First-principles data

- SiH3SiH2 adsorbed on Si-terminated NbSi2(10-12) precovered with 9.1 Cl per nm², 1.53 nm² cell: optB88-vdW//rev-vdW-DF2 (remark: the same calculation in rev-vdW-DF2 missed its lab check on clean surfaces; the surface itself rearranges; the layer rearranges into a higher form than its reference, and a lower one may exist; an adsorbed state may be short-lived; the layer has a lower arrangement that the search missed; the search may have missed a lower arrangement of the layer; may include a further rebuilding of the surface; the clean surface was searched harder than the layer) ΔΔE_ads vs. clean surface (positive = weaker binding) 1.14 eV
- low-cristobalite SiO2(101) (single-silanol coverage: 4.9 nm⁻²), band of the bend of OH bonded to Si (mixed with the Si-O stretch of OH bonded to Si; motion of the slab's own bonds; the lower in wavenumber of 2 such; 2 modes per cell) at the reacting site after the step O-SiMe3* + AlCl3 → O-AlCl2* + SiMe3Cl (earlier: SiMe3(NMe2) binds at O-H and loses NMe2 as HNMe2), A_cell = 1.6 nm²: r²SCAN+rVV10 (remark: such values missed their lab check in r2SCAN+rVV10; the product may have lower forms) lowest harmonic frequency in the band 874 cm^-1, ω_harm (highest mode of the band) 881 cm^-1
- In-Zn-O in the amorphous phase (In:Zn at. ratio 1:5), O atom (bonded to 2 In and 2 Zn; 3.31 Å from the defect) at interstitial H (charge -1; as a hydroxyl; nearest metals Zn at 2.4 Å, Zn at 2.5 Å, Zn at 2.7 Å, Zn at 2.8 Å and In at 2.8 Å): r²SCAN (remark: not checked against measurements; a learned potential made the glass; it may ionize in a larger cell; metals trap two of the electrons, and in HSE06 such forms are almost never as stable as charge +1; includes a lasting rearrangement of the glass; without the cell's charged background, about 0.2 eV higher per unit of positive charge; with the core hole its sign may differ) initial-state O 1s core-level binding energy shift relative to the O average in the defect-free film 0.09 eV, initial-state contribution to the O 1s binding energy shift, referenced to the same atom with no defect present -0.13 eV
- Co(tmeda)(C2H5)Cl* + H* → Co(tmeda)Cl* + C2H6* on Co(0001), tmeda: tetramethylethylenediamine: optB88-vdW//rev-vdW-DF2 (remark: the same calculation in rev-vdW-DF2 missed its lab check; the barrier may be far too high, as the path may not begin at the reactant's lowest pose; further bonds break past the saddle) barrier height from the separately adsorbed reactants 1.10 eV
- silicon-I, (Fe_i–Ga_Si) defect complex, spin magnetic moments of 4 and 3 μB in charge states +1 and 0, respectively: r²SCAN + one-dimensional multiphonon theory with HSE06 coupling (remark: the carrier changes its orbital on the way; other routes probably dominate; such values missed their lab check badly, and real capture can be far faster) direct multiphonon hole capture cross-section at 300 K, charge state 0 3.1e-17 cm²
- [Ge(C9H6NO)(OH)4]- in aqueous media, octahedral, singlet, ligand bound by 1 phenolic O and 1 ring N; ligand, in any protonation state: 8-hydroxyquinolinate: ωB97M-V/SMD//B3LYP-D4 with no outer waters HOMO energy -7.886 eV, LUMO eigenvalue (state may have diffuse character) 0.174 eV, solvation free energy (continuum model) -319.8 kJ mol⁻¹, dipole moment in the center-of-mass frame 16.29 D
- CuCl2 in its bulk form (C2/m), etch reaction CuCl2(s) + 2 HNMe2(g) → Cu(NMe2)2(g) + 2 HCl(g): HSE06-D3(BJ)//r²SCAN+rVV10 (remark: only r2SCAN+rVV10 has a lab check's verdict) overall reaction energy per atom removed 3.39 eV
- amorphous Ga-Zn oxide (Ga:Zn = 1:1), O atom (bonded to 2 Ga and 1 Zn; 3.69 Å from the defect) at an O vacancy (charge +2; the missing O was bonded to 2 Ga and 1 Zn; nearest metals Ga at 2.0 Å, Ga at 2.1 Å, Zn at 2.5 Å, Ga at 3.3 Å and Ga at 3.4 Å): LAK on r²SCAN geometries (remark: such values missed their lab check; a learned potential made the glass) nuclear quadrupole coupling constant C_Q of ¹⁷O 4.58 MHz
- aminated monoclinic HfO2(001), with 3.8 bridging NH2 and 3.8 bridging OH per nm², band of the O-H stretch of hydrogen-bonded OH bonded to two Hf (the higher in wavenumber of 2 such; one mode per cell) at the reacting site after the step N-H* + HfCl4 → N-HfCl3* + HCl, 1.1 nm² cell: rev-vdW-DF2 (remark: the product may have lower forms) d_avg of the bonds involved in the stretching mode 1.020 Å
- alpha-quartz GeO2 (P3121), interstitial Ag, in the growth that favours it most, with chemical potentials relative to the elements of 0 eV for Ag: r²SCAN with HSE06 band edges (remark: a lower state may be missing; not checked against measurements) energy of formation for net charge +1 with the electron chemical potential at the VBM -1.88 eV, defect formation energy E^f for a mid-gap Fermi level 0.86 eV
- layered hexagonal (held flat) AlN with Zn on 4.17% of the cation sites and Ge on 4.17% of the cation sites, stress-free, one quasi-random Al44Zn2Ge2N48 cell: HSE06 on r²SCAN+rVV10 geometries (remark: not checked against measurements) ΔE_VBM with respect to the wurtzite phase (aligned at anion sites) 0.86 eV, conduction band minimum relative to that of the wurtzite phase, anion-aligned 0.02 eV
- V_O with 2 added H near the a-HfO2/a-SiO2 interface, at a depth of 5.5 Å in amorphous SiO2 from interface 1: HSE (remark: one site in one model; the passivant doesn't stay bonded at the defect; its depth differs with its charge) total spin magnetisation in charge state +2 0.00 μ_B
- surface-hydroxylated m-ZrO2(-111) (4.5 OH_br/nm²), surface Zr atom (bonded to 6 O, and to C of the adsorbate; 1.6 Å below the adsorbate-free surface's top heavy atom) beside intact adsorbed hexafluorobutadiene, surface coverage 0.75 nm⁻²: r²SCAN ΔSCF on r²SCAN+rVV10 geometries (remark: its lab check passed, but had no case like this; less sure for a transition metal in a compound) ΔEB(Zr 3d5/2) relative to the substrate line -0.46 eV, Zr 3d5/2 XPS shift due to initial-state effects, measured from the substrate's own peak -0.49 eV, Zr 3d5/2 final-state shift vs. the substrate line 0.03 eV
- bare GaN(10-10), recoil ejection of N from the surface, kick along the outward normal to the N atom, which has 3 N-Ga bonds to the surface and is outermost, 0.99 nm² cell at 0 K, one trajectory after a recoil of 8.135 eV: r²SCAN molecular dynamics PE gain (t = 5.2 fs) 1.14 eV, PE gain (t = 11.2 fs) 3.75 eV, PE gain (t = 17.76 fs) 5.24 eV, PE gain (t = 27.1 fs) 5.71 eV, PE gain (t = 37.62 fs) 5.94 eV, PE gain (t = 51.27 fs) 6.18 eV
- stibnite (antimony sulfide), C_i: r²SCAN+rVV10 with HSE06 band edges (remark: a lower state may be missing; such peaks were too low in GaN) photoluminescence peak energy for radiative recombination of a valence-band hole with the defect in charge state +3 0.53 eV
- hydroxylated rutile SnO2(110) at terminal and bridging OH coverages of 4.7 and 4.7 per nm², reaction OH* + HCOOH → O2CH* + H2O (surface group's replacement), lateral cell area of 1.29 nm²: transition-state theory on HSE06-D3(BJ)//r²SCAN+rVV10 (remark: not checked against measurements; sensitive to the slab's thickness) log₁₀ of the first-order rate constant for reaction from the adsorbed state, in s⁻¹, at 300 °C 2.1, log₁₀ of the first-order rate constant for reaction from the adsorbed state, in s⁻¹, at 400 °C 3.6
- Re adatom on free-standing monolayer 2H-MoS2: rev-vdW-DF2 stable charge state at midgap Fermi level 0.00 e
- cubic zinc selenide (F-43m), mode I cleavage on (111), cleaved between atomic layers 2.45 Å apart, one surface Zn-terminated and the other Se-terminated: r²SCAN (remark: not checked against measurements) maximum traction under rigid separation 13.7 GPa, opening δ at σ_max 0.6 Å
- A-type lanthana, vanadium atom occupying a La lattice site, charge +1, spin 1/2, about Cs symmetry, nucleus: La with 7 O at 2.37 to 2.72 Å, 3.97 Å from the atom with the most spin, mean of 2 alike: PBEsol on HSE06 geometries site spin magnetisation (Voronoi-cell integration) 0.005 electrons
- atomic O on Cp-precovered Ir(111) (1.2 Cp/nm²), lateral cell area: 1.61 nm²: rev-vdW-DF2 (remark: this method missed its lab check on clean surfaces) ΔE_form (ref. H2O(g) and H2(g)) 0.48 eV
- gaseous TaF3(OH), name: trifluoro(hydroxo)tantalum: binary-encounter-Bethe (BEB) theory on G0W0 levels//ωB97X-D3(BJ) (remark: not checked against measurements) total electron-impact ionization cross section at 70 eV 9.35 Å², total electron-impact ionization cross section at 100 eV 9.80 Å², total electron-impact ionization cross section at 200 eV 8.75 Å², total electron-impact ionization cross section at 500 eV 5.66 Å², total electron-impact ionization cross section at 1000 eV 3.57 Å²
- CH2CH2OH adsorbed on Mo(110) precovered with 2.3 (Cp) per nm², 1.75 nm² cell: optB88-vdW//rev-vdW-DF2 (remark: the same calculation in rev-vdW-DF2 missed its lab check on clean surfaces) formation energy referenced to gas-phase CH4, H2O and H2 1.21 eV
- O loss from WOCl4* to give WCl4* and O* on the Si-terminated (112) facet of tetragonal-phase WSi2 already carrying 6.4 Cl adatoms per nm², lateral cell area: 1.24 nm²: optB88-vdW//rev-vdW-DF2 (remark: the same calculation in rev-vdW-DF2 missed its lab check on clean surfaces' barriers; the surface itself rearranges; the layer has a lower arrangement that the search missed; the saddle has no imaginary mode on a rigid slab; the layer rearranges into a higher form than its reference, and a lower one may exist; may include a further rebuilding of the surface; DFT didn't follow the whole path; the saddle is mainly another motion than the bond's breaking) transition-state energy relative to the adsorbed reactant 1.56 eV
- individual Ge adatom on a bare (100)-oriented cubic TaN substrate with structural distortion: transition-state theory on r²SCAN+rVV10 with rev-vdW-DF2's prefactor (remark: this method missed its lab check on barriers; the slab's magnetism may be an artefact; a soft, vacancy-free slab, unlike the real crystal) Γ_hop per path in the easiest direction at 25 °C 1.5e-05 s⁻¹, Γ_hop per path in the easiest direction at 100 °C 0.043 s⁻¹, Γ_hop per path in the easiest direction at 250 °C 370 s⁻¹, Γ_hop per path in the easiest direction at 400 °C 57000 s⁻¹